Q: What does RS-DDH give for PH$_2$F$_3$ [Cmcm] (at 0.5 GPa)?
A: The computed electronic band gap is 11.63 eV.

Task: estimate the r2SCAN+D3(BJ) result for Sr3NF3 [Pm-3m].
Answer: computed electronic band gap 1.51 eV

Q: What does PET-OMAD-S (machine-learned potential) give for HfTaN [Cmmm]?
A: The Voigt–Reuss–Hill shear modulus is 112.0 GPa, the VRH Young's modulus is 288.5 GPa, the ν$_{VRH}$ is 0.289, the longitudinal acoustic velocity (polycrystalline average) is 5.083 km s⁻¹, the isotropic aggregate V$_S$ is 2.771 km s⁻¹ and the θ$_D$ from the mean sound velocity is 380.2 K.

Task: estimate the LDA result for Au2CuZn [P4/mmm] (remark: doubtful).
Answer: average electron speed at the Fermi level 11.76 10⁵ m/s